DFT results

RbCuGeF6 (P312)
functional: DFT-HSE06
cell volume per atom: 17.5 Å^3/atom

Cu4Zn3 (I4/mmm)
functional: DFT-PBEsol
cell volume per atom: 12.3 Å^3/atom

Li<sub>2</sub>SnGeS<sub>4</sub> (Cm, no. 8)
functional: DFT-PBEsol
cell volume per atom: 20.4 Å^3/atom

CoNiSi<sub>2</sub> (Pmc2<sub>1</sub>, no. 26), biaxially strained by +1% in the (001) plane
functional: GFN1-xTB (tight binding)
cell volume per atom: 13.1 Å^3/atom